Si3C2Ge in Pm was studied in PBE, where its ΔE_f equals 0.20 eV per atom.
trigonal Cd1 O6 Zn5 in P3m1 was studied in PBEsol, where its ΔE_f equals -1.46 eV per atom.
Within PBE, tetragonal Nb1 O6 Pb2 Sc1 in P4/mmm (remark: doubtful: it includes the strain energy of another functional's geometry) is found to have a ΔE_f of -2.26 eV per atom.
monoclinic ordered HgS0.5Se0.5 in Cm was studied in SCAN (remark: doubtful: it includes the strain energy of another functional's geometry), where its ΔE_f equals -0.17 eV per atom.
Within revTPSS, monoclinic Ag1 Cu1 Ge1 Te3 in Cm (remark: doubtful: it includes the strain energy of another functional's geometry) is found to have a ΔE_f of 0.02 eV per atom.
HgAsSe2 in R-3m was studied in PBE, where its ΔE_f equals -0.03 eV per atom.
Within optB86b-vdW, TiMoN in C2 (remark: doubtful: it includes the strain energy of another functional's geometry) is found to have a ΔE_f of -0.97 eV per atom.
Within LDA, orthorhombic Ba1 Cs2 Si4 in Ima2 (remark: doubtful: it includes the strain energy of another functional's geometry) is found to have a ΔE_f of -0.14 eV per atom.
Within PET-OMat-S (machine-learned potential), monoclinic Co1 Ge1 Pt1 Si1 in Pm is found to have a ΔE_f of -0.46 eV per atom.
Within LDA, trigonal Au1 Co1 Cu1 Sn1 in P3m1 is found to have a ΔE_f of 0.15 eV per atom.
trigonal Re1 Se6 Sn1 Zr1 in P3m1 was studied in PET-OMat-S (machine-learned potential) (remark: doubtful: it includes the strain energy of another functional's geometry), where its ΔE_f equals -0.51 eV per atom.
anatase-type ZrO2 was studied in RPBE (remark: doubtful: it includes the strain energy of another functional's geometry), where its ΔE_f equals -3.25 eV per atom. Experiment gives ZrO2 (phase not stated) a formation enthalpy of -1097 kJ/mol, or -3.79 eV/atom (298 K).